DFT results

crystal & case & theory & energy relative to the unstrained structure [meV atom⁻¹] & uniaxial stress (tension positive) [N/m] \\
\hline
MoSTe & sheet, -2% uniaxial strain along a shortest lattice vector & PBEsol+D3(BJ) & 4.900 & -2.603 \\